crystal; space group; case; method; remark; result
HfZrSi2O8; I-4, No. 82; -; PBEsol; -; "directional harmonic mean hole mass ⟨1/m_h*⟩⁻¹ 1.444 m0; maximum zone-centre vibrational frequency of the computational cell 880.4 cm⁻¹"
Sb5As3Se12; Pm, No. 6; -; SOGGA; -; directional harmonic mean hole mass ⟨1/m_h*⟩⁻¹ 0.587 m0
Cd4HgSeTe4; P1, No. 1; -; LDA; -; directional harmonic mean hole mass ⟨1/m_h*⟩⁻¹ 0.090 m0
Li2PbGeCl6; R3, No. 146; -; r2SCAN; -; "directional harmonic mean hole mass ⟨1/m_h*⟩⁻¹ 4.684 m0; arithmetic mean of the Voigt and Reuss shear moduli 7.13 GPa; aggregate Young's modulus Y (VRH) 18.46 GPa; elastic tensor component C11 29.05 GPa; elastic tensor component C12 15.09 GPa; elastic tensor component C13 7.04 GPa"
LiBaAlF6; P312, No. 149; -; PBEsol; doubtful; directional harmonic mean hole mass ⟨1/m_h*⟩⁻¹ 3.139 m0
Sn2SiGe3Se12; P1, No. 1; -; PBEsol+D3(BJ); doubtful; directional harmonic mean hole mass ⟨1/m_h*⟩⁻¹ 1.116 m0
Cs2Cd2OSe2; C2/m, No. 12; -; PBEsol; -; "directional harmonic mean hole mass ⟨1/m_h*⟩⁻¹ 0.608 m0; arithmetic mean of the Voigt and Reuss shear moduli 13.70 GPa; aggregate Young's modulus Y (VRH) 34.74 GPa; Poisson's ratio ν_H in the Hill approximation 0.268; polycrystalline longitudinal sound velocity 2.795 km s⁻¹"
Mg4Zn3CdTe8; C2; -; SCAN+rVV10; -; directional harmonic mean hole mass ⟨1/m_h*⟩⁻¹ 0.327 m0
Sc4Se3STe2; Cm, No. 8; -; r²SCAN+rVV10; -; "directional harmonic mean hole mass ⟨1/m_h*⟩⁻¹ 0.496 m0; Sc2Se2Te–Sc2S2Te mixing energy (R3m endmembers as reference) 5.606 meV per atom"
Sc3Ag3Te2Se4; C2/m, No. 12; -; LAK; -; directional harmonic mean hole mass ⟨1/m_h*⟩⁻¹ 0.309 m0
Hf2TiS3Se3; R3, No. 146; -; r²SCAN+D3(BJ); -; "directional harmonic mean hole mass ⟨1/m_h*⟩⁻¹ 0.269 m0; median optical excitation energy 2.872 eV"
CuAg3Bi2O6; Pc; -; HSE06; doubtful; directional harmonic mean hole mass ⟨1/m_h*⟩⁻¹ 1.855 m0
BiSnO2Br; Fmm2; -; PBEsol; -; directional harmonic mean hole mass ⟨1/m_h*⟩⁻¹ 1.530 m0
ThSe2Cl2; C2/m, No. 12; two-dimensional crystal, layer count 2; rVV10; doubtful; directional harmonic mean hole mass ⟨1/m_h*⟩⁻¹ 3.008 m0
BaSrSbI; R3m, No. 160; -; PBEsol; -; directional harmonic mean hole mass ⟨1/m_h*⟩⁻¹ 0.517 m0
KGeF3; P21/m; -; r²SCAN+SOC; doubtful; directional harmonic mean hole mass ⟨1/m_h*⟩⁻¹ 3.638 m0